Formula  System  Method  Remark  Initial-state O 1s binding-energy shift (relative to its element's mean in the defect-free film) [eV]  Initial-state O 1s binding-energy shift (relative to the same atom without the defect) [eV]
low-density non-crystalline InGaZnO₄ (mass density 5.53 g/cm³)  O atom (bonded to 1 Ga and 2 Zn; 3.46 Å from the defect) at interstitial H (charge +1; as a hydroxyl; nearest metals Ga at 2.4 Å, Ga at 2.6 Å, Zn at 2.6 Å, Zn at 2.9 Å and Ga at 3.0 Å)  r2SCAN  not checked against measurements; a learned potential made the glass; without the cell's charged background, about 0.2 eV higher per unit of positive charge; with the core hole its sign may differ  -0.60  0.24